1. In₂MnSbSe₆ in No. 15: r2SCAN+rVV10 mean atoms-in-molecules (AIM) basin volume for Mn 11.7 Å3, mean atoms-in-molecules (AIM) basin volume for In 21.2 Å3, mean atoms-in-molecules (AIM) basin volume for Sb 22.1 Å3, mean atoms-in-molecules (AIM) basin volume for Se 31.7 Å3
2. cesium rubidium tungsten fluoride Cs₂RbWF₆ in No. 225: r2SCAN+U mean atoms-in-molecules (AIM) basin volume for Cs 37.0 Å3, mean atoms-in-molecules (AIM) basin volume for Rb 23.4 Å3, mean atoms-in-molecules (AIM) basin volume for W 13.6 Å3, mean atoms-in-molecules (AIM) basin volume for F 16.5 Å3